Simulation summary

crystal  symmetry  system  functional  remark  result
uranium nitride (011̄2)  R3̄m  -  RPBE  -  adsorption energy of H by RPBE 0.12 eV
Pd5Hg  C2/m  (001) surface, slab: large  RPBE  relaxed again to a volume 12% larger than its try's  adsorption energy of H by RPBE -0.11 eV; adsorption energy of S by RPBE -0.31 eV; adsorption energy of H less that of S by RPBE 0.20 eV
Cu₅Hg₂BeGe₂Te₁₀ (001)  I4̄  -  RPBE  -  adsorption energy of H by RPBE 0.45 eV; adsorption energy of CO by RPBE -0.02 eV; adsorption energy of H less that of CO by RPBE 0.47 eV
nickel gallium silicide Ni₃GaSi₅  P3m1  (0001) surface, slab: large  RPBE  -  adsorption energy of H by RPBE -0.04 eV; adsorption energy of CO by RPBE 0.07 eV; adsorption energy of H less that of CO by RPBE -0.10 eV
cubic titanium carbide (100)  -  slab: large  RPBE  -  adsorption energy of H by RPBE -0.39 eV
Hf12TlC8Sb8  R-3m  (0001) surface, slab: large  RPBE  -  adsorption energy of H by RPBE 0.99 eV
intermetallic NiRhPb₃ (100)  Pnma  -  RPBE  -  adsorption energy of H by RPBE -0.07 eV
Mg5RhPd5Pb  P4/mmm  (001) surface  RPBE  -  adsorption energy of H by RPBE 0.10 eV
intermetallic V₂Ni₄Cu₃ (001)  C2/m  slab: large  RPBE  -  adsorption energy of H by RPBE -0.20 eV; adsorption energy of S by RPBE -1.06 eV; adsorption energy of H less that of S by RPBE 0.86 eV
Ag6GaGe9As12  I-4  slab: large  RPBE  -  adsorption energy of H by RPBE -0.40 eV; adsorption energy of Cl by RPBE -0.92 eV; adsorption energy of H less that of Cl by RPBE 0.52 eV
L21 Cu₂TiIn (110)  -  -  RPBE  -  adsorption energy of H by RPBE -0.49 eV
intermetallic V₄CoNi₃Cu₄ (001)  P2/m  slab: large  RPBE  -  adsorption energy of H by RPBE -0.13 eV; adsorption energy of S by RPBE -0.88 eV
cobalt niobium telluride CoNb₄Te₄  I4/m  (110) surface, slab: large  RPBE  relaxed again into space group C2/m, with a volume 15% larger than its try's  adsorption energy of H by RPBE 0.30 eV; adsorption energy of OH by RPBE -0.57 eV; adsorption energy of H less that of OH by RPBE 0.88 eV
Ag2MnCrSe4  R3m  (0001) surface, slab: large  RPBE  -  adsorption energy of H by RPBE 0.23 eV
intermetallic CaNi₅Pt₄₂ (0001)  P3̄m1  -  RPBE  -  adsorption energy of H by RPBE -0.47 eV; adsorption energy of OH by RPBE 0.15 eV; adsorption energy of H less that of OH by RPBE -0.63 eV
iridium gallium germanide Ir₄GaGe₄  P4̄c2  (104) surface  RPBE  -  adsorption energy of H by RPBE -0.39 eV; adsorption energy of OH by RPBE -0.18 eV; adsorption energy of H less that of OH by RPBE -0.21 eV
intermetallic Th₂Ir₂Pt₄Ga (001)  C2  -  RPBE  -  adsorption energy of H by RPBE -0.27 eV; adsorption energy of CH3 by RPBE 1.16 eV; adsorption energy of H less that of CH3 by RPBE -1.43 eV
MnP-type palladium monosilicide (011)  Pnma  slab: large  RPBE  -  adsorption energy of H by RPBE -0.49 eV; adsorption energy of CO by RPBE -0.41 eV; adsorption energy of H less that of CO by RPBE -0.08 eV
iron cobalt germanide FeCo₅Ge₂  P4/mmm  (112) surface  RPBE  -  adsorption energy of H by RPBE -0.54 eV; adsorption energy of OH by RPBE -0.15 eV; adsorption energy of H less that of OH by RPBE -0.39 eV
Ca₁₆Bi₁₂Sc₁₅NbS₂₀ (011̄8)  R3m  -  RPBE  -  adsorption energy of H by RPBE 0.03 eV
Ni₂Pd₆CuAu₃Al₆ (001)  Cm  slab: large  RPBE  -  adsorption energy of H by RPBE 0.17 eV; adsorption energy of O by RPBE 2.11 eV; adsorption energy of H less that of O by RPBE -1.94 eV
intermetallic Na₃IrAu₂Sn₃ (101̄0)  P6̄2m  slab: large  RPBE  relaxed again to a volume 8% larger than its try's  adsorption energy of H by RPBE 0.03 eV; adsorption energy of CH3 by RPBE 0.87 eV; adsorption energy of H less that of CH3 by RPBE -0.84 eV
C11b molybdenum disilicide (110)  -  slab: large  RPBE  -  adsorption energy of H by RPBE -0.04 eV; adsorption energy of N by RPBE -0.82 eV; adsorption energy of H less that of N by RPBE 0.78 eV
silver iridium telluride AgIrTe₄  P2/m  (100) surface  RPBE  relaxed again to a volume 11% larger than its try's  adsorption energy of H by RPBE 0.01 eV
intermetallic NdCo₂Al (0001)  R3̄m  -  RPBE  -  adsorption energy of H by RPBE -0.58 eV; adsorption energy of N by RPBE -1.55 eV; adsorption energy of H less that of N by RPBE 0.98 eV
intermetallic Cs₂PtAu₂ (010)  Cmce  slab: large  RPBE  relaxed again to a b axis 11% longer than its try's  adsorption energy of H by RPBE 0.05 eV; adsorption energy of CO by RPBE -0.96 eV; adsorption energy of H less that of CO by RPBE 1.02 eV
lanthanum gallium telluride La₄GaTe₃  Pm3̄m  (100) surface  RPBE  -  adsorption energy of H by RPBE -0.25 eV; adsorption energy of NH2 by RPBE -0.34 eV; adsorption energy of H less that of NH2 by RPBE 0.09 eV
intermetallic CaNi₄Ga₆ (101̄0)  P6̄m2  -  RPBE  -  adsorption energy of H by RPBE -0.43 eV
BaMgSi  P4/nmm  (001) surface  RPBE  -  adsorption energy of H by RPBE 0.36 eV; adsorption energy of O by RPBE -0.72 eV; adsorption energy of H less that of O by RPBE 1.09 eV
TaMnSi4  P4/mmm  (110) surface, slab: large  RPBE  -  adsorption energy of H by RPBE -0.23 eV
NiSnGe₂As₄ (112)  I4̄2m  -  RPBE  relaxed again to a volume 13% larger than its try's  adsorption energy of H by RPBE -0.16 eV
intermetallic NiCu₁₂Ga₃ (114)  P4/mmm  slab: large  RPBE  -  adsorption energy of H by RPBE -0.35 eV; adsorption energy of CH3 by RPBE 1.07 eV; adsorption energy of H less that of CH3 by RPBE -1.42 eV